Simulation summary

Crystal	Space group	Theory	Calculated band gap [eV]	experiment
BGaO4Sr	Pnma, No. 62	HSE06	5.44	-
CTiZr	F-43m, No. 216	r²SCAN	0.00	-
CdBe4Te5	I-4	DD-r2SCANH with spin-orbit coupling	2.88	-
wurtzite HgTe	P63mc	r2SCAN+rVV10	0.00	HgTe (phase not stated): band gap = 0.0 eV (zero-gap material)
CrPb27Sn8Te36	Amm2, No. 38	r2SCAN+rVV10	0.11	-
As2FeTi3	Pmc21, No. 26	r²SCAN	0.00	-
Li3Ga(BO3)2	P-1	r²SCAN	4.97	-
LaMoO4	C2/c, No. 15	HSE06	1.43	-
yttrium metaborate	C2, No. 5	HSE06 with spin-orbit coupling	6.75	-
orthorhombic gadolinium scandate	-	r²SCAN	4.51	-
PZn	Pbca, No. 61	HSE06	1.37	-
BiScTe3	R3m, No. 160	HSE06	1.54	-
ZrSeS2	P21/m	an optimally tuned hybrid with spin-orbit coupling	1.37	-
calcium indium sulfide	Imma, No. 74	HSE06	1.38	CaIn2S4 (Fd-3m): band gap = 1.98 eV
zinc oxide	F-43m, No. 216	HSE06+D3	2.43	band gap = 3.27 eV (zinc blende)
cerium(IV) germanate	I41/a, No. 88	HSE06	3.39	-
Ca6Cl2HN3	P-3m1, No. 164	HSE06	3.27	-
ScAl3N4	Cm	HSE06	5.05	-
orthorhombic calcium hafnate	-	G0W0 with spin-orbit coupling	6.81	-
CrMo11O48W12	Cmmm, No. 65	r2SCAN+U	0.43	-
monoclinic tungsten dioxide	-	r2SCAN+U	0.79	-
B6O13Zn4	I-43m, No. 217	HSE06	5.48	band gap = 5.8 eV
AgAlCdTe3	P-4, No. 81	G0W0 with spin-orbit coupling	1.76	-
Pd6SbSr2	C2/m, No. 12	r2SCAN+rVV10	0.00	-
Mg2Sc3	Cmcm, No. 63	r2SCAN+rVV10	0.00	-
AgAlCd2Te4	I-42m, No. 121	HSE06+D3	1.97	-
sodium molybdate	Fddd, No. 70	HSE06	5.83	Na2MoO4 (Fd-3m): optical gap = 4.57 eV (absorption edge from [F(R)hv]^2 plot, UV-Vis diffuse reflectance)
Ga2O7Rb2Sb2	P-3m1, No. 164	r²SCAN	3.84	-
AgSbTe	Pnma	HSE06	0.15	-
Ga8N3Ti12	R32, No. 155	r²SCAN	0.00	-
Be7Cd8Ge16P32Sn	I-4, No. 82	r2SCANh	0.00	-
silver thioarsenate	Pmn21, No. 31	DD-r2SCANH with spin-orbit coupling	1.67	-